DFT results

## hexagonal Ca2Cu3Ge in P63/mmc, Si replacing Ge (Si_Ge), 1 out of 6
DFT (r2SCAN) results
a-axis lattice constant: 5.333 Å
unit-cell edge length c: 8.439 Å
mean dopant-site bond length (CN = 6): 2.561 Å
change in average atomic volume: -0.388 %

## monoclinic Sr3V2O8 in C2
DFT (r2SCAN) results
remark: doubtful
electron band mass: 2.23 m_0